parallel bilayer of CdI2-type PbCl2 on InSe midway between AbbA BcA and AbbA CaB stacking, anion positions in capital letters, lowest plane first, strained to remove the lattice mismatch by HSE06-D3(BJ) on r²SCAN+rVV10 geometries (remark: not checked against measurements) → electrostatic potential of the top vacuum region relative to the bottom one 53.9 mV
gaseous BBrI2⁺, doublet, rearranged, cation of: bromodiiodoborane by ωB97X-D3(BJ) → E_ZPE 0.145 eV
gaseous WF6(NMe3), name: hexafluoro(trimethylamine)tungsten by ωB97X-D3(BJ) → central atom–ligand distance d(W–F) 1.866 angstrom, r(W-N) 2.420 angstrom, minimum bond angle θ(F–W–F) 76 degrees, largest F–W–F bond angle 150 degrees, minimum F-W-N angle 73 degrees, largest fluorine–tungsten–nitrogen bond angle 148 degrees
IrSi (Pnma), slip by [010] on (001), between atomic planes 0.80 Å apart, axes b < a < c by r2SCAN (remark: not checked against measurements) → unstable stacking energy, atoms relaxed only perpendicular to the fault plane 2899 mJ/m², fractional slip displacement at the energy maximum, relaxed only along the plane normal 0.5, peak restoring shear stress from the GSFE curve, normal-only relaxation 30.45 GPa
MoSi2, step along [1-10] on the (110) surface, C11b structure, unreconstructed, one layer high, from the vicinal (1 1 -1) surface with terraces 7.8 Å wide, second lowest-energy edge termination in PBEsol at midway chemical potentials, whose least coordinated atom is Si with 5 neighbours, stoichiometric by RPBE on rescaled PBEsol geometries (remark: the same calculation in r2SCAN+rVV10 missed its lab check) → formation energy per step-edge period 548 meV, step energy per unit length 120.0 meV/Å
β-Si3N4(0001) with 6.0 F and 6.0 NH per nm², etch step (*N)2(*NH)SiF + HF(g) + HF(g) → (*N)2SiF2···*NH2 + HF(g) (HF adding across the Si-N back bond (to *NH), with a second HF as the proton's relay), 1.50 nm² cell by HSE06-D3(BJ)//r²SCAN+rVV10 (remark: one edge is a state of the slab's back) → computed E_g of the thin slab before reaction, surface states included 4.98 eV, highest occupied orbital energy of the initial slab on the absolute vacuum scale -6.93 eV, vacuum-referenced lowest unoccupied eigenvalue of the slab prior to the step -1.95 eV, computed thin-slab band gap including surface states at the transition state 4.97 eV, computed thin-slab E_gap incl. surface states after reaction and desorption of any volatile product 5.00 eV, highest occupied energy level of the slab relative to vacuum after the reaction step and removal of any gaseous product -7.13 eV
a free-standing (100) film of 2 cation layers cut from polar orthorhombic (Pca21) ZrO2, polar axis c, with 2 × (O replaced by 2 F) on each face per 26 Å² cell by LDA on r²SCAN+rVV10 geometries (remark: not checked against measurements) → surface formation energy (mean of both faces, relative to the crystal and free HF and H2O at 0 K) -1.16 J/m2, energy measured from bulk monoclinic (P21/c) and reservoirs of free HF and H2O at 0 K -891.9 meV per cation, bulk energy difference ΔE, parent phase minus monoclinic (P21/c) phase 40.1 meV per cation, absolute difference in E_vac between the top and bottom surfaces 0.00 eV
amorphous hydrogenated silicon carbonitride (a-SiCN:H) containing 39 at.% hydrogen (Si36N22C28H54 model), reaction Si-C + HBr → Si-Br + H-C of one molecule with one Si-C bond, scission of a representative 1.87 Å bond, with 1 N and 3 C around the attacked silicon and 2 H and 2 Si around the leaving carbon, whose other bonds lie 105°, 113° and 117° from it by r²SCAN+rVV10 (remark: this method missed its lab check on reaction energies; the glass is a bond-switching model) → energy of reaction from the separated gas molecule and glass, negative when energetically favored 0.33 eV
Sn (tin) (I41/amd, No. 141), 1/2[1-11](011) slip by r2SCAN → Burgers vector magnitude of the slip 4.456 angstrom
SiGe (F-43m) with 6.25% of the Ge atoms replaced by Pb (1.5×10²¹ cm⁻³), long-range-ordered alloy, regularly spaced neutral dopants, constrained to the pristine r2SCAN cell, no SO coupling by TASK on r²SCAN geometries (remark: not checked against measurements) → number of free charge carriers in the host bands per impurity atom 0.00
gas-phase ion-pair formation e⁻ + Ga(NHMe)3 → Ga(NHMe)2⁻ + NHMe⁺ (rearranged) + e⁻ by B2GP-PLYP-D3(BJ)//ωB97X-D3(BJ) (remark: not checked against measurements) → thermochemical onset at 0 K 7.98 eV
Sr-doped monoclinic Hf0.5Zr0.5O2 (P21/c) with Sr on 6.25% of cation sites and charge-compensating vacancies on 3.12% of O sites, unstressed, disorder represented by a single Hf15Zr15Sr2O62 quasirandom cell by r2SCAN (remark: not checked against measurements) → orientationally averaged ε_∞ 4.59
CH3C(C)CH3 on the Si-terminated (10-12) surface of TaSi2 by rev-vdW-DF2 → q_Bader(ads) -2.05 e, ΔWF on adsorption, 1.53 nm² per adsorbate -0.22 eV, highest harmonic wavenumber of the adsorbate 3003 cm⁻¹
reduced-density amorphous InGaZnO4 (ρ = 5.24 g cm⁻³), O atom (bonded to 2 In, 1 Ga and 1 Zn at 1.88 to 2.21 Å), quenched structure 3, no defects by LAK on r²SCAN geometries (remark: such values missed their lab check; a learned potential made the glass) → ¹⁷O quadrupolar coupling constant C_Q 2.74 MHz
hydroxylated α-Al2O3(0001) surface with 15.3 bridging OH groups per nm², band of the antisymmetric Mo-F stretch of F bonded to Mo (mixed with the bend of OH bonded to two Al; the higher in wavenumber of 2 such; one mode per cell) at the reacting site after the step O-H* + MoF6 → O-MoF5* + HF, supercell cross-section 1.4 nm² by r²SCAN+rVV10 (remark: such values missed their lab check in r2SCAN+rVV10; the product may have lower forms; less sure, as it couples to atoms that were held) → ν̃_harm 610 cm⁻¹
solid Ti2(C6H12O2)2(dmae)4 (C6H12O2 has SMILES CC(C)([O-])C(C)(C)[O-]), crystal of discrete molecules packed in P-1, 1 f.u. in the primitive cell by rev-vdW-DF2 → mean distance between bonded titanium and oxygen atoms 1.953 angstrom, mean distance between bonded titanium and nitrogen atoms 2.315 angstrom, mean bridged Ti-Ti distance 3.344 Å, min. intermol. C-H dist. 2.79 angstrom, min. intermol. N-H dist. 2.69 angstrom, smallest intermolecular H–H separation 2.24 angstrom
H-covered Ge(111), reaction SiHCl3(g) + H* → SiHCl2* + HCl(g) (exchange with a surface group; the two bonds swap partners) at a surface Ge atom, 1.25 nm² cell by r²SCAN+rVV10 → new Si-Ge bond length in the product 2.37 angstrom
gaseous MoOClI, name: chloroiodooxomolybdenum by PBE0-D3(BJ)//ωB97X-D3(BJ) (remark: not checked against measurements; probably a little low, as the bonds to iodine come out too short) → vertical electron affinity EA_v 1.98 eV, first VDE of the corresponding monoanion 2.13 eV
clean Si(001)-2×1 with +3.0% in-plane biaxial strain, reaction SiHCl3(g) → SiHCl2* + Cl* (dissociative adsorption; the two halves go to the two atoms of one dimer) at whichever two nearby dimer atoms give the lowest path (bare Si and bare Si), periodic surface cell, 2.51 nm² by rev-vdW-DF2//r²SCAN+rVV10 (remark: not checked against measurements) → pre-reaction adsorption energy, negative when bound -0.38 eV, E(product) − E(separated reactants) -2.33 eV
HfSiO4 (hafnium silicate) (I41/amd, No. 141), Zn dopant on a Hf site (Zn_Hf) by HSE06 (remark: this charge state isn't settled) → closest zinc–oxygen distance, charge state +2 1.86 angstrom, distance of the Zn atom from the lattice site, charge +2 0.56 angstrom, closest zinc–oxygen distance, charge state +1 1.87 angstrom, distance of the Zn atom from the lattice site, charge +1 0.40 angstrom, closest zinc–oxygen distance, charge state 0 2.00 angstrom, distance of the Zn atom from the lattice site, charge 0 0.35 angstrom
NiCl2(10-14) with one added NiCl2 unit, reaction Ni* + 2 Cl* + pyridine(g) → NiCl2(py)(g) (py = pyridine) at the added Ni atom (originally bonded to 4 Cl), 1.44 nm^2 surface supercell by HSE06-D3(BJ)//r²SCAN+rVV10 (remark: not checked against measurements) → energy of the overall reaction per atom removed 0.03 eV
the first intermediate in the aqueous cleavage of the Si-O bond of SiF2-O in the ring SiF2O(SiH2O)2 (a cluster model of strained SiO2) by acid hydrolysis with H3O⁺, 3 further explicit waters, etchant at 1 mol/L, associative path; at this point: adduct by ωB97M-V/SMD//B3LYP-D4 → Si-O Wiberg bond order (bond to the leaving group) 0.61, IAO net charge q(Si) of the central atom 1.98 e, leaving O atom charge (IAO) -1.01 e
Ga-doped monoclinic Hf0.5Zr0.5O2 (P21/c) with Ga on 6.25% of cation sites and charge-compensating vacancies on 1.56% of O sites, ε_xx = ε_yy = 0% referred to the polar phase's (001) plane, this phase's own lowest-energy orientation, one SQS realization, Hf15Zr15Ga2O63 by LDA (remark: not checked against measurements) → computed band gap E_g (counting any defect levels) 3.73 eV
Σ3 (110) twist grain boundary in fcc Ir by r²SCAN + Landauer transport (remark: this method missed its lab check; may not be converged) → AR 0.613 fΩ m², mean electron reflectivity 55.2 %, area-normalised Landauer conductance, G/A 0.9007 ×10¹⁵ S/m²